Simulation summary

## cubic MgRu2Ta [Fm-3m]
HSE results
calculated band gap Eg: 0.00 eV

## Nb4Ir3Pt [P2/m], at 7.5 GPa
GGA-PBEsol results
calculated band gap Eg: 0.00 eV

## PbSn2Se3 [Immm], +2.25% biaxial strain in the (001) plane
HSE results
calculated band gap Eg: 0.00 eV

## rhombohedral O12Tl6W [R-3]
r²SCAN0 results
calculated band gap Eg: 2.38 eV

## orthorhombic BaO3Ti [Amm2]
mTASK results
calculated band gap Eg: 3.43 eV
lab value: BaO3Ti (tetragonal, P4mm): band gap = 3.2 eV

## trigonal CdIn6Sr2 [P-3m1]
WC results
calculated band gap Eg: 0.00 eV

## TiNBr [R-3m], +1.5% biaxial strain in the (0001) plane
HSE06+D3(BJ) results
calculated band gap Eg: 1.51 eV

## trigonal As2Zn [P-3m1]
PBEsol+D3(BJ) results
calculated band gap Eg: 0.00 eV
lab value: As2Zn (P21/c): band gap = 0.92 eV